Computed values

Crystal & Case & Method & Remark & Magnetization inside the outgoing fragment's atomic spheres at 142.3 fs [μ_B] & Magnetization inside the outgoing fragment's atomic spheres at 184.3 fs [μ_B] & Magnetization inside the outgoing fragment's atomic spheres at 246.81 fs [μ_B] & Magnetization inside the outgoing fragment's atomic spheres at 370.31 fs [μ_B] & Magnetization inside the outgoing fragment's atomic spheres at 503.22 fs [μ_B] \\
\hline
amorphous HfO2 with 6.7 OH per nm², then modified (OH replaced by Cl: 3.3 per nm²) & recoil ejection of HfCl2 from the surface, kick along the outward normal to the group HfCl2 as a whole with ligands that it shared with its neighbours, which has 5 Hf-O and 2 Cl-Hf bonds to the surface and whose Hf lies 3.39 Å below the highest atom, 1.19 nm² cell at 0 K, one trajectory after a recoil of 19.18 eV, the departing fragment being the kicked atoms with any ligands that hung on them, less any that have broken away & r2SCAN molecular dynamics & may be off, as the trajectory didn't conserve energy well; a learned potential made the glass & 0.00 & 0.00 & 0.00 & 0.00 & 0.00 \\